First-principles data

[GGA-PBE] C54-titanium disilicide, uniaxial [001] strain of -3%, laterally clamped: mean distance to the nearest neighbour = 2.489 Å, shortest distance from Si to its first shell of neighbours = 2.483 Å, longest distance from Si to its first shell of neighbours = 2.792 Å
[GGA-PBEsol] trigonal ordered W0.5Mo0.5N (P-3m1, No. 164), strained +2.25% in shear between [1-100] and [0001]: mean distance to the nearest neighbour = 2.149 Å, shortest distance from N to its first shell of neighbours = 2.148 Å, longest distance from N to its first shell of neighbours = 2.188 Å
[r²SCAN] tetragonal CaAl2ZrO6 (P4/mmm, No. 123), at the lattice parameters of SrAl2ZrO6: mean distance to the nearest neighbour = 1.983 Å, mean distance from the Ca site to its 12 nearest neighbours = 2.708 Å
[r²SCAN] orthorhombic ZrSiGe (F222, No. 22), at the lattice parameters of TiSiGe: mean distance to the nearest neighbour = 2.565 Å, mean distance from the Zr site to its 10 nearest neighbours = 2.735 Å
[GGA-PBE] AuGaSSe (R3m), on the lattice of AuInSSe: mean distance to the nearest neighbour = 2.748 Å, mean distance from the Ga site to its 6 nearest neighbours = 2.748 Å
[GGA-PBEsol] tetragonal PbZnTe2 (P-4m2, No. 115), at the lattice parameters of CdZnTe2: mean distance to the nearest neighbour = 2.625 Å, mean distance from the Pb site to its 4 nearest neighbours = 2.933 Å
[GGA-PBEsol] arsenic, atomically thin sheet: mean distance to the nearest neighbour = 2.459 Å, height between the outermost atoms = 2.399 Å, lattice constant a = 3.699 Å, lattice constant b = 4.445 Å, mean distance from the As site to its 3 nearest neighbours = 2.488 Å
[r²SCAN] ordered TiS1.5Se0.5, atomically thin sheet: mean distance to the nearest neighbour = 2.440 Å, height between the outermost atoms = 2.966 Å, lattice constant a = 3.456 Å, lattice constant b = 5.991 Å, mean distance from the Ti site to its 6 nearest neighbours = 2.458 Å
[PBE+D3(BJ)] Sb2SSeI2, sheet, -1.5% biaxial strain in its plane: mean distance to the nearest neighbour = 2.754 Å, height between the outermost atoms = 11.41 Å, shortest distance from Se to its first shell of neighbours = 2.641 Å, longest distance from Se to its first shell of neighbours = 2.802 Å
[GGA-PBEsol] wurtzite mercury(II) telluride, at the lattice parameters of CdTe: mean distance to the nearest neighbour = 2.800 Å, mean distance from the Hg site to its 4 nearest neighbours = 2.802 Å
[r²SCAN] PtMoSe3Te, atomically thin sheet: mean distance to the nearest neighbour = 2.512 Å, height between the outermost atoms = 3.807 Å, lattice constant a = 3.558 Å, lattice constant b = 6.247 Å, mean distance from the Pt site to its 6 nearest neighbours = 2.576 Å
[r²SCAN] TaWMoS6, atomically thin sheet, -1.2% in-plane biaxial strain: mean distance to the nearest neighbour = 2.406 Å, height between the outermost atoms = 3.135 Å, shortest distance from Ta to its first shell of neighbours = 2.430 Å, longest distance from Ta to its first shell of neighbours = 2.467 Å